Calculated properties

Formula  Space group  Method  Volumetric mass density [g/cm3]  Energy above the lowest-energy combination of other phases [meV atom⁻¹]  E_coh [eV per atom]
CuBTe2  I-42d  r2SCAN+rVV10  6.40  138  3.76
In2P2O7  P2_1/c  r2SCAN+rVV10  4.24  54  5.10